DFT results

N_O in low-density a-InGaZnO4 (4.75 g/cm³), charge +1, as N bonded to an O, with O bonded to Zn at 2.01 Å, In at 2.29 Å, Zn at 2.48 Å, and N bonded to Zn at 1.94 Å, In at 2.16 Å, In at 2.40 Å by r2SCAN (remark: a learned potential made the glass) → O-N bond length 1.536 Å, highest harmonic wavenumber of the defect's atoms, with the host held 716 cm-1, Bader charge of that O -0.88 e, Bader charge of that N -0.84 e